When Cd substituting for Sb in Sr2Pd4P3Sb (space group P-4m2) (1 in 4) is calculated with r²SCAN, the a-axis length is 4.326 Å, the lattice constant c is 10.30 Å, the mean dopant–neighbour distance over the 4 closest atoms is 2.670 Å and the atomic volume change ΔΩ/Ω$_{0}$ is -0.516 %.
We ran TASK on LiTaO$_{2}$ (space group P6$_{3}$/mmc, #194) and found that its directional harmonic mean hole mass ⟨1/m$_{h}$*⟩⁻¹ is 0.660 m_e.
We ran r²SCAN+SOC on a neutral Hf-on-W antisite in HfTa2WSi2 (space group Fmm2) (36-atom cell) and found that its DOS within ~0.4 eV of E$_{F}$ is 0.513 states/eV per atom.
We ran PET-OMat-S (machine-learned potential) on the (10-10) surface of ScPd4Ga2Al (space group R-3m) (3.8 Å film) and found that its γ$_{surf}$ is 1.23 J m⁻².
We ran r²SCAN on the (111) surface of WFe3 (space group Pm-3m) (6.2 Å film) and found that its computed VBM–CBM gap is 0.00 eV.
When Ta$_{4}$Mo(100) (space group I4/m, #87) (7.3-Å-thick slab) is calculated with PET-OMAD-S (machine-learned potential), the γ$_{surf}$ is 3.13 J m⁻².
We ran r²SCAN+SOC on a neutral interstitial H atom in PtPd$_{3}$In$_{4}$ (space group R-3m, #166) (32 atoms per supercell) and found that its DOS within ~0.4 eV of E$_{F}$ is 0.318 states/eV per atom.
We ran PBEsol on a Ga atom occupying a Si lattice site in Sc$_{2}$Ni$_{2}$Si (space group Immm, #71) (dopant: Ga, 16.7%) and found that its DOS within ~0.4 eV of E$_{F}$ is 0.747 states/eV per atom.
We ran PBEsol on a neutral vacant Sn site in UNi$_{2}$Sn (space group Fm-3m, #225) (32 atoms per supercell) (remark: doubtful) and found that its average outward displacement of the defect's nearest neighbors is 0.110 Å and its maximum atomic displacement in the host lattice is 0.167 Å.
When WPt$_{12}$ (space group Im-3, #204) is calculated with r²SCAN, the DOS within ~0.4 eV of E$_{F}$ is 1.028 states/eV per atom.
We ran HSE03 on a neutral In-on-Nb antisite defect in Ti$_{2}$NbIn (space group P4/mmm, #123) (32 atoms per supercell) and found that its DOS within ~0.4 eV of E$_{F}$ is 0.773 states/eV per atom.
We ran r²SCAN on Ba$_{4}$In$_{2}$O(001) (space group I4$_{1}$/amd, #141) (22.8-Å-thick slab) and found that its γ$_{surf}$ is 0.54 J m⁻².
When D019 TiCo$_{3}$(10-10) (8.7-Å-thick slab) is calculated with PBEsol, the largest atomic spin magnetic moment is 1.543 μ_B.
When an Ag atom occupying a Cu lattice site in Na$_{5}$CuO$_{2}$S (space group P4/mmm, #123) (1 in every 4 substituted) is calculated with HSE06, the computed width of the largest electronic gap close to E$_{F}$ is 3.130 eV and the computed energy gap between occupied and unoccupied states is 3.130 eV.
We ran vdW-DF on La$_{2}$ZnAs$_{4}$ (space group P-4m2, #115) and found that its DOS within ~0.4 eV of E$_{F}$ is 0.269 states/eV per atom.
We ran PBEsol on a neutral vacant Fe site (next to 4 Fe and 4 Ti) in TiFe$_{2}$Ir (space group F-43m, #216) (32 atoms per supercell) and found that its average outward displacement of the defect's nearest neighbors is -0.046 Å and its maximum atomic displacement in the host lattice is 0.089 Å.